First-principles data

[RPBE ΔSCF on r2SCAN+rVV10 geometries] bare cubic TaN(100), distorted, surface Ta atom (bonded to 5 N, and to Cl of the adsorbate; 0.7 Å below the adsorbate-free surface's top heavy atom) beside reacted MoOCl4 (split into Cl4Mo (on N and Ta) and O (on Ta)), coverage 0.65 per nm² (remark: its lab check passed, but had no case like this; the thin slab distorts; the surface is metastable, as it has a lower form; the slab is probably too thin, so it may be 0.4 eV off; its calibration, in a metal, may not carry over; other products may be lower): Ta 4f7/2 core-level binding energy (CLBE, Fermi-level reference, aligned to one measured peak) = 23.87 eV
[RPBE ΔSCF on r2SCAN+rVV10 geometries] bare (110)-oriented tantalum surface, surface Ta atom (bonded to H and 10 Ta; level with the adsorbate-free surface's top heavy atom; one of 2 alike) beside the adsorbed product of the step SiH4 → SiH3* + H*, coverage 0.81 × 10¹⁴ cm⁻² (remark: its lab check passed, but had no case like this; the product may have lower forms): Ta 4f7/2 core-level binding energy (CLBE, Fermi-level reference, aligned to one measured peak) = 21.87 eV, ΔBE(Ta 4f7/2) vs. the substrate peak = 0.30 eV